Q: What does r2SCAN with semicore states give for a Ga atom (bonded to 4 O at 1.81 to 1.91 Å) in amorphous InGaZnO4 (a-InGaZnO4) (melt-quench model no. 4, without defects) (remark: such values missed their lab check; a learned potential made the glass)?
A: The ⁷¹Ga QCC (C_Q) is -13.4 MHz.